DFT results

Calculations on Sn5C4Ge in I-4 with DFT (r2SCAN) yield an effective mass of electrons of 0.04 m_0.

Calculations on InAsS3 in Cmc21 with r2SCAN+D3(BJ) yield an effective mass of electrons of 0.43 m_0.

Calculations on Al3Ga2P3As2 in Imm2 with DFT (r2SCAN) (remark: doubtful) yield an effective mass of electrons of 0.37 m_0.

With DFT (r2SCAN), we obtain for Pb4SeS2Te in Pmmm (remark: doubtful) an effective mass of electrons of 0.18 m_0.

Calculations on MgSr4Te5 in I4/mmm with r2SCAN+rVV10 yield an effective mass of electrons of 0.37 m_0.

With BEEF-vdW, we obtain for K6B2AsP3 in P1 an effective mass of electrons of 0.59 m_0.

Calculations on PtZrHfS6 in P3m1 with GLLB-SC yield an effective mass of electrons of 0.69 m_0.

With r2SCAN+D3(BJ)-ATM, we obtain for GaAlSi2O6 in P31m an effective mass of electrons of 1.10 m_0.

Calculations on Ba2SnO4 in P21/m with DFT (PBEsol) yield an effective mass of electrons of 0.46 m_0.

Calculations on AlHg2CuTe4 in I-42m with DFT (LDA) yield an effective mass of electrons of 0.03 m_0.

Calculations on AlGaTe3 in P21/m with r2SCAN+rVV10 yield an effective mass of electrons of 0.28 m_0.

With DFT (r2SCAN), we obtain for AlScSi2O7 in C2 an effective mass of electrons of 2.16 m_0.

With vdW-DF3-opt2, we obtain for HgBe2SSe2 in Cmc2_1 an effective mass of electrons of 0.24 m_0.

Calculations on Cs2TaSCl5 in I4mm with DFT (r2SCAN) (remark: doubtful) yield an effective mass of electrons of 2.00 m_0.

With SCAN+rVV10, we obtain for AuCuBa2O4 in C2/m (remark: doubtful) an effective mass of electrons of 1.77 m_0.

With DFT (r2SCAN), we obtain for ZnPbNa2F6 in Fm-3m an effective mass of electrons of 0.81 m_0.

Calculations on ScGaAlN3 in Imm2 with DFT (PBEsol) yield an effective mass of electrons of 0.48 m_0.

With DFT (r2SCAN), we obtain for RbNaAuBi in Ama2 (remark: doubtful: two programs disagree under PBEsol) an effective mass of electrons of 0.37 m_0.

Calculations on YLi3As2 in P-3m1 with hybrid DFT (HSE06) yield an effective mass of electrons of 0.31 m_0.

With DFT (r2SCAN), we obtain for VGaBa2O6 in Fm-3m an effective mass of electrons of 1.74 m_0.

Calculations on InCd2SbO6 in R3 with DFT (PBEsol) yield an effective mass of electrons of 0.16 m_0.

With PBEsol+D3(BJ), we obtain for zinc silicate in Cmmm an effective mass of electrons of 0.25 m_0.

With WC, we obtain for BaTeF6 in Fm-3m an effective mass of electrons of 1.34 m_0.

With DFT (r2SCAN), we obtain for strontium gallate in P2_1/m an effective mass of electrons of 0.33 m_0.